Calculated properties

M'-YTaO4 [P2/c], +2% biaxial strain in the (100) plane | DFT (PBEsol) (remark: without LO-TO splitting) | highest-frequency Γ mode without LO–TO splitting 796 cm⁻¹; vs experiment: unstrained YTaO4 (M' (modified monoclinic), P2/c): highest zone-centre phonon = 818 cm⁻¹ (powder, Raman-active modes only, Raman spectroscopy)